Computed values

HgSbSeS₂, atomically thin sheet, biaxially strained in plane by +3.2%; DFT-PBEsol; E_vac − E_VBM: 6.03 eV